First-principles data

NaSc2NbO6 (R3) | hybrid DFT (HSE06) | hole mass (harmonic mean over directions): 2.308 m_e | shear modulus (Hill average): 66.98 GPa | Young's modulus (Hill average): 172.8 GPa | elastic constant C11: 257.6 GPa | elastic constant C12: 120.4 GPa | elastic constant C13: 69.68 GPa